First-principles data

We ran r2SCAN with HSE06 band edges on Fe_{Ca} in cubic inverse perovskite Ca3GeO and found that its number of unpaired electrons (q = 0) is 4 and its number of unpaired electrons (q = -1) is 3.

We ran r2SCAN with HSE06 band edges on V_{O} in rhombohedral lanthanum oxide fluoride (No. 166) (remark: further charges may be stable) and found that its number of unpaired electrons (q = +2) is 0.00, its number of unpaired electrons (q = +1) is 1 and its number of unpaired electrons (q = 0) is 0.00.

We ran r2SCAN with HSE06 band edges on P_{Si} in Cu2CdSiSeS3 (No. 8) and found that its number of unpaired electrons (q = +1) is 0.00, its number of unpaired electrons (q = 0) is 1 and its number of unpaired electrons (q = -1) is 0.00.

We ran r2SCAN+rVV10 with HSE06 band edges on As_{Se} in rock-salt calcium monoselenide (No. 225) and found that its number of unpaired electrons (q = +1) is 2, its number of unpaired electrons (q = 0) is 1 and its number of unpaired electrons (q = -1) is 0.00.

We ran r2SCAN with HSE06 band edges on Cd_{Pt} in CdPtGeO5 (No. 15) (remark: further charges may be stable) and found that its number of unpaired electrons (q = -1) is 1 and its number of unpaired electrons (q = -2) is 0.00.

We ran r2SCAN+rVV10 with HSE06 band edges on Se_{W} in 2H-tungsten(IV) selenide (No. 194) and found that its number of unpaired electrons (q = 0) is 0.00, its number of unpaired electrons (q = -1) is 1 and its number of unpaired electrons (q = -2) is 0.00.

We ran r2SCAN with HSE06 band edges on V_{Be} in Cd4BeS5 (No. 82) (remark: further charges may be stable) and found that its number of unpaired electrons (q = +4) is 0.00, its number of unpaired electrons (q = +2) is 0.00, its number of unpaired electrons (q = 0) is 0.00, its number of unpaired electrons (q = -1) is 1 and its number of unpaired electrons (q = -2) is 0.00.

We ran r2SCAN with HSE06 band edges on Co_{Li} in Li8Nb2O9 (No. 2) (2i position, fractional coordinates 0.29, 0.63, 0.05) (remark: further charges may be stable) and found that its number of unpaired electrons (q = +4) is 2, its number of unpaired electrons (q = +3) is 1, its number of unpaired electrons (q = +2) is 0.00, its number of unpaired electrons (q = +1) is 3 and its number of unpaired electrons (q = 0) is 2.

When V_{O} in lanthanum monosilicate (No. 15) (8f site, fractional coordinates 0.02, 0.09, 0.89) is calculated with r2SCAN with HSE06 band edges (remark: further charges may be stable), the number of unpaired electrons (q = +2) is 0.00, the number of unpaired electrons (q = +1) is 1, the number of unpaired electrons (q = 0) is 0.00, the number of unpaired electrons (q = -1) is 1 and the number of unpaired electrons (q = -2) is 0.00.

When interstitial Mn in wurtzite GaN (P63mc) is calculated with r2SCAN with HSE06 band edges, the number of unpaired electrons (q = +3) is 4, the number of unpaired electrons (q = +2) is 5, the number of unpaired electrons (q = +1) is 4 and the number of unpaired electrons (q = 0) is 3.

When V_{Sr} in SrCaNF (No. 160) is calculated with r2SCAN with HSE06 band edges, the number of unpaired electrons (q = +4) is 0.00, the number of unpaired electrons (q = +3) is 1, the number of unpaired electrons (q = +1) is 1, the number of unpaired electrons (q = -1) is 1 and the number of unpaired electrons (q = -2) is 0.00.

When Mg_{Al} in monoclinic aluminum orthoniobate is calculated with r2SCAN with HSE06 band edges (remark: further charges may be stable), the number of unpaired electrons (q = 0) is 1 and the number of unpaired electrons (q = -1) is 0.00.